## RbLi2InBr6 (R-3)
PET-MAD-S 1.6 (machine-learned potential) results
bulk modulus K: 14 GPa

## ordered BeSe0.25Te0.75 (P-4m2)
PET-OMAD-S (machine-learned potential) results
bulk modulus K: 63 GPa

## CaCl2 (Fm-3m)
r²SCAN results
bulk modulus K: 43 GPa

## CdB2ZrS3O3 (P1)
GGA-PBEsol results
bulk modulus K: 33 GPa

## CsRbSn2O3 (C2)
GGA-PBEsol results
bulk modulus K: 22 GPa

## NaPdO6Br (P312)
SevenNet-0+D3(BJ) (machine-learned potential) results
bulk modulus K: 49 GPa

## Mg2Zn3Al (R-3m)
PET-OMAD-S (machine-learned potential) results
bulk modulus K: 67 GPa

## TiGa2Al (I4/mmm)
HSE results
bulk modulus K: 113 GPa